{"formula": "ordered Sn0.75Ge0.25O2", "sg": "C2/m, #12", "case": "ε_[100] = -4.5%, uniaxial", "xc": "DFT-PBE", "unit-cell edge length a [Å]": 9.014, "unit cell dimension b [Å]": 6.367, "c [Å]": 4.882, "D_calc [g/cm³]": 6.599, "mean nearest-neighbour (NN) spacing [Å]": 1.984, "d_min(Sn–first shell) [Å]": 2.042}
{"formula": "CsVBr3", "sg": "P63/mmc", "case": "+1.5% biaxial strain in the (10-10) plane", "xc": "DFT-PBEsol", "remark": "not the ground state", "lowest ω_opt(Γ) (< 0 if imaginary) [1/cm]": 24.57}